rSCAN predicts that InTe (indium(II) telluride) [No. 225] (under biaxial strain of -1.2% in the (111) plane) has a density of states within about 0.2 eV of the Fermi level of 0.472 states/eV per atom, a mean Fermi velocity of 9.613 10⁵ m/s, an energy relative to the unstrained cell of 1.734 meV/atom and a mean in-plane stress, positive in tension of -0.777 GPa.
r2SCAN+D3(BJ)+SOC predicts that ZnTlF₆ [No. 2] has a density of states within about 0.2 eV of the Fermi level of 0.588 states/eV per atom.
LDA predicts that Pd₂AgSn [No. 123] (constrained to the Au₂AgSn lattice) has a density of states within about 0.2 eV of the Fermi level of 0.421 states/eV per atom.
r2SCAN+SOC predicts that LaPtSn₃ [No. 107] has a density of states within about 0.2 eV of the Fermi level of 0.277 states/eV per atom.
LDA gives Ga₄N₃As [No. 156] (under biaxial strain of -1.5% in the (101̄0) plane) a density of states within about 0.2 eV of the Fermi level of 0.095 states/eV per atom.
r2SCAN gives RuMo₃CN [No. 44] (constrained to the TiMo₃CN lattice) a density of states within about 0.2 eV of the Fermi level of 0.527 states/eV per atom, a Drude plasma energy (mean over directions) of 3.441 eV and a resistivity times mean free path, ρλ (mean over directions) of 15.10 10⁻¹⁶ Ω m².
r2SCAN+SOC predicts that Ti₄ZrRh [No. 123] (constrained to the Hf₄ZrRh lattice) has a density of states within about 0.2 eV of the Fermi level of 1.139 states/eV per atom.
LDA predicts that Hf2InN [R3m] has a density of states within about 0.2 eV of the Fermi level of 0.376 states/eV per atom and a mean Fermi velocity of 4.531 10⁵ m/s.
r2SCAN gives rock-salt indium(II) selenide (+1% [001] uniaxial strain) a density of states within about 0.2 eV of the Fermi level of 0.472 states/eV per atom, a mean Fermi velocity of 8.580 10⁵ m/s, an energy relative to the unstrained cell of 0.002 meV/atom and a uniaxial stress, positive in tension of 0.194 GPa.
vdW-DF-cx predicts that HfMo₂TiN₂ [No. 6] (constrained to the HfZr₂TiN₂ lattice) has a density of states within about 0.2 eV of the Fermi level of 0.706 states/eV per atom.
WC gives SrCaIr₄Ge₄ [No. 65] a density of states within about 0.2 eV of the Fermi level of 0.272 states/eV per atom.
HSE06 gives Al₂BiSbTe₄ [No. 10] (at 2 GPa) a density of states within about 0.2 eV of the Fermi level of 0.363 states/eV per atom.